DFT results

compound & space group & method & remark & relative energy vs. the I4/mmm polymorph [meV/atom] \\
\hline
Ta2O5 & Pmmn & PBEsol & - & -149.9 \\
fluorite-type SiO$_2$ & - & TPSS & doubtful: it includes the strain energy of another functional's geometry & 1212 \\